| formula | symmetry | case | observed | functional | remark | result |
|---|---|---|---|---|---|---|
| Mg₄TeSe₂S | P4̄m2, No. 115 | - | - | HSE06 | - | computed direct band gap 3.05 eV |
| CsB5O8 | Pnma | - | - | HSE06 | - | computed direct band gap 7.61 eV; density ρ 3.17 g/cm^3; E_compound − E_competing phases 14 meV/atom |
| AgZn₂AlSe₄ | I4̄, No. 82 | - | - | r²SCAN | - | computed direct band gap 1.55 eV |
| Mg3BiSb | P3m1 | - | - | HSE06 | - | computed direct band gap 0.99 eV; computed band gap in the presence of spin-orbit coupling 0.00 eV |
| BaCuSiTe₃ | Pc, No. 7 | - | BaCuSiTe3 (monoclinic): band gap 1.65 eV | HSE06 | - | computed direct band gap 2.27 eV; computed band gap in the presence of spin-orbit coupling 1.96 eV |
| monoclinic KHoW₂O₈ | - | - | - | HSE06 | 4f levels left out | computed direct band gap 5.25 eV; computed band gap in the presence of spin-orbit coupling 5.16 eV |
| zinc-blende CoO | F-43m | - | - | r²SCAN | - | computed direct band gap 0.71 eV |
| Sr₃Al₂O₆ | R3̄m, No. 166 | - | Sr3Al2O6 (Pa-3): band gap 6.3 eV | HSE06 | - | computed direct band gap 4.95 eV; computed band gap in the presence of spin-orbit coupling 4.93 eV; density ρ 4.06 g/cm^3; E_compound − E_competing phases 29 meV/atom |
| CsHg2Br5 | P21/m | no spin | - | r²SCAN+rVV10 | - | computed direct band gap 2.28 eV |
| Mg₂Zr₅O₁₂ | P1̄, No. 2 | - | - | HSE06 | - | computed direct band gap 5.72 eV; computed band gap in the presence of spin-orbit coupling 5.70 eV |
| cubic HfO2 | Fm-3m | - | HfO2 (phase not stated): smallest direct gap 5.9 eV | HSE06 | - | computed direct band gap 5.41 eV |
| orthorhombic TlNO₃ | - | - | - | HSE06 | - | computed direct band gap 4.59 eV |
| Rb₈Ta₆O₁₉ | R3̄, No. 148 | - | - | HSE06 | - | computed direct band gap 4.57 eV; computed band gap in the presence of spin-orbit coupling 4.56 eV |
| BiMoO₄ | P1̄, No. 2 | - | - | HSE06 | - | computed direct band gap 2.35 eV |
| K₃SiTe₃ | C2/m, No. 12 | - | - | HSE06 | - | computed direct band gap 2.88 eV |
| ZnInAsSe | R3m, No. 160 | - | - | HSE06 | - | computed direct band gap 1.03 eV; computed band gap in the presence of spin-orbit coupling 0.89 eV |
| BaIn₂Te₄ | Cccm, No. 66 | - | - | HSE06 | - | computed direct band gap 1.84 eV |
| PbTiTeO₆ | P312, No. 149 | - | - | HSE06 | - | computed direct band gap 2.79 eV |
| Ba₂ScPaO₆ | Fm3̄m, No. 225 | - | - | HSE06 | - | computed direct band gap 5.45 eV; computed band gap in the presence of spin-orbit coupling 5.10 eV |
| TaNb2O7F | Cmm2 | no spin | - | HSE06 | - | computed direct band gap 4.58 eV; density ρ 6.20 g/cm^3 |
| Sr₄BiOsV₆O₂₂ | P1, No. 1 | - | - | HSE06 | - | computed direct band gap 1.36 eV |
| BaCaGa₄O₈ | Imm2, No. 44 | - | - | HSE06 | - | computed direct band gap 4.93 eV |
| Mg5SeS4 | R-3m | - | - | HSE06 | - | computed direct band gap 3.94 eV; computed band gap in the presence of spin-orbit coupling 2.80 eV |
| Cu2CdGeTe3Se | Cm | - | - | HSE06 | - | computed direct band gap 0.71 eV |
| Dy₃GaO₆ | Cmc2₁, No. 36 | - | - | HSE06 | 4f levels left out | computed direct band gap 5.47 eV |
| VBO₄ | I4̄, No. 82 | - | - | HSE06 | - | computed direct band gap 4.50 eV |
| Cu2ZnSiTe4 | I-4 | - | Cu2ZnSiTe4 (stannite, I-42m): band gap 1.47 eV (300 K, direct); Cu2ZnSiTe4 (tetragonal): density 5.795 g/cm³ (from X-ray cell) | HSE06+D3 | - | computed direct band gap 1.71 eV; computed band gap in the presence of spin-orbit coupling 1.23 eV; density ρ 5.94 g/cm^3; E_compound − E_competing phases -10 meV/atom |
| Li2NiO3 | C2/m | - | - | HSE06 | - | computed direct band gap 3.17 eV |
| LuGa(BO3)2 | R-3 | - | - | HSE06 | - | computed direct band gap 7.12 eV |
| Ag₂HgGeTeSe₃ | Cm, No. 8 | - | - | HSE06 | - | computed direct band gap 0.39 eV |
| LiBa2ScO4 | P4/mmm | - | - | r²SCAN | - | computed direct band gap 2.38 eV |
| KDyO2 | R-3m | - | - | HSE06 | 4f levels left out | computed direct band gap 5.72 eV |